Calculated properties

CV2 in Pbcn, (001) surface, 12.5 Å film by HSE06 → average DOS within approximately ±0.2 eV of the Fermi level 0.236 states/eV per atom
hexagonal Mg-Cu compound MgCu5 in P6/mmm, manganese substituting for magnesium (MnMg), 1 out of 6 by HSE06 → ΔE_sub 0.50 eV
hexagonal molybdenum arsenide MoAs(11-20) surface in P-6m2, 5.0 Å slab by rMS-RPBEl (remark: doubtful: it includes the strain energy of another functional's geometry) → E_surf 1.49 J/m2
Rb8Na4BiAs3 in Imm2 by r²SCAN → CBM effective mass 0.12 m_0
hexagonal Gd2O3, ruthenium substituting for gadolinium (RuGd), 1 out of 12 by PBEsol → total magnetization of the cell 78 μB, largest local magnetic moment (spin contribution) 6.838 μB
tetragonal Zr-Ga-Al compound ZrGa2Al in I-4m2 by MACE-MPA-0 (machine-learned potential) → isotropic shear modulus μ (Hill approximation) 76.76 GPa, Hill Young's modulus EH 182.4 GPa, C11 197.2 GPa, C12 99.82 GPa, C13 31.15 GPa, C33 174.0 GPa
tetragonal CdHgGeSiP4 in I-4 by PBEsol → bulk modulus 79 GPa
trigonal Zr-Pd-Ni-Al compound Zr2PdNi3Al2 in P3m1, tin substituting for aluminum (SnAl) (next to 3 Ni and 3 Pd), 1 out of 8 by r²SCAN → average DOS within approximately ±0.4 eV of the Fermi level 0.565 states/eV per atom
orthorhombic chromium copper nitride Cr2CuN in Pmmn by PBEsol+DMFT → largest persistent d-electron local moment in the paramagnet 0.649 μB, instantaneous d-shell moment (maximum over sites) 2.157 μB, quasiparticle mass enhancement 1.589
CdS in R3m, neutral O interstitial, 40-atom cell, S-rich by HSE06 → defect formation enthalpy ΔHf 0.37 eV
tetragonal Y-Rh-Au compound Y4Rh3Au in P4/mmm, neutral rhodium vacancy (VRh) (site 1 of 2), 32 atoms per supercell by PBEsol → average DOS within approximately ±0.4 eV of the Fermi level 0.609 states/eV per atom
LaLu3Al4O12 in Im-3m by HISS (remark: doubtful: it includes the strain energy of another functional's geometry) → mixing energy relative to LaAlO3 and LuAlO3 in the Pm-3m structure 6.201 meV atom⁻¹